r2SCAN meta-GGA gives ZrPdNiGa in F4̄3m, no. 216 a density of 8.850 g/cc, an average nearest-neighbor distance of 2.708 Å, an a-axis lattice constant of 6.255 Å and an average nearest-neighbor distance at the 8-coordinate Ga site of 2.708 Å.
r2SCAN meta-GGA predicts that Zn6SSe2Te3 in P3m1 has a density of 5.323 g/cc, an average nearest-neighbor distance of 2.485 Å, an a-axis lattice constant of 4.134 Å, a cell parameter along the c axis of 20.34 Å and an average nearest-neighbor distance at the 4-coordinate Zn site of 2.538 Å.